Simulation summary

compound, space group, method, remark, ΔEf [eV atom⁻¹]
Li2SnGeTe4, Fmm2, SCAN+rVV10, doubtful: it includes the strain energy of another functional's geometry, -0.45
Ca3ZnO4, Pm, HSE06, -, -2.54
NbReS3Se, P3m1, PBEsol, doubtful: it includes the strain energy of another functional's geometry, -0.71
TaIrRhZn, I-4m2, SevenNet-l3i5 (machine-learned potential), -, -0.56